Calculations on the B2FeNi (100) surface (Pmn2_1) (film 4.6 angstroms in thickness) with DFT (LDA) (remark: doubtful) yield a WF of 5.2 eV.
With DFT-r2SCAN, we obtain for CdO2Zn (P-4m2) (remark: doubtful: it includes the strain energy of another functional's geometry) an enthalpy of mixing ΔH_mix from the F-43m end members ZnO and CdO of 24.20 meV per atom.
Calculations on an atomically thin sheet of GaIn5Se6 with PBE+D3(BJ) (remark: doubtful) yield an electron affinity of 4.3 eV.
With revPBE+D3(BJ), we obtain for a neutral In vacancy in AuAg9In2 (P4/mmm) (24-atom cell, from the pure elements) (remark: doubtful: it includes the strain energy of another functional's geometry) a defect formation enthalpy ΔHf of 1.6 eV.